rev-vdW-DF2 predicts that the dissociation step *CH3C(C)NH → *CH3CNH + *C on the (111) facet of Pt has a C-C distance in the transition state (breaking bond) of 1.97 Å, a magnitude of the transition state's imaginary frequency (rigid slab) of 417 cm-1, a net Bader charge on the adsorbate in the transition state of -0.22 e and a zero-point correction to the forward barrier of -0.07 eV.
rev-vdW-DF2 gives CF3C(O)CC(CF)O* → CF3C(O)CCO* + CF* on Rh(100) a C-C distance in the transition state (breaking bond) of 2.18 Å, a magnitude of the transition state's imaginary frequency (rigid slab) of 390 cm-1, a net Bader charge on the adsorbate in the transition state of -0.98 e and a zero-point correction to the forward barrier of -0.07 eV.
rev-vdW-DF2 gives the reaction C2H4* → 2 CH2* on Al-terminated D023-ZrAl3(110) a C-C distance in the transition state (breaking bond) of 2.31 Å, a magnitude of the transition state's imaginary frequency (rigid slab) of 406 cm-1, a net Bader charge on the adsorbate in the transition state of -1.80 e and a zero-point correction to the forward barrier of -0.11 eV.
rev-vdW-DF2 predicts that the reaction cyclo[C(CC)CHCHCHCH]* → CHCHCHCHCCC* on Mo(110) precovered with 10.7 O per nm² (A = 1.12 nm²) (remark: the layer has a lower arrangement that the search missed; the barrier may be far too high, as the path may not begin at the reactant's lowest pose; the layer rearranges into a higher form than its reference, and a lower one may exist) has a C-C distance in the transition state (breaking bond) of 2.00 Å, a magnitude of the transition state's imaginary frequency (rigid slab) of 383 cm-1, a net Bader charge on the adsorbate in the transition state of -1.52 e and a zero-point correction to the forward barrier of -0.08 eV.
rev-vdW-DF2 predicts that the reaction CF3C(O)2CC(CF3)O* → CC(CF3)O* + CF3C(O)O* on Ir(100) has a C-C distance in the transition state (breaking bond) of 2.11 Å, a magnitude of the transition state's imaginary frequency (rigid slab) of 368 cm-1, a net Bader charge on the adsorbate in the transition state of -1.54 e and a zero-point correction to the forward barrier of -0.05 eV.
rev-vdW-DF2 predicts that CH2C(a) → CH2(a) + C(a), Ni2Al3(10-11), Al termination has a C-C distance in the transition state (breaking bond) of 2.53 Å, a magnitude of the transition state's imaginary frequency (rigid slab) of 327 cm-1, a net Bader charge on the adsorbate in the transition state of -3.26 e and a zero-point correction to the forward barrier of -0.08 eV.